Pd3InSn2 (space group P6/mmm, No. 191), P6/mmm order with 30% unlike pairs by DFT (PBEsol) (remark: doubtful) → relative energy taking the P6/mmm atomic ordering with 60% unlike-species pairs as zero 21.47 meV atom⁻¹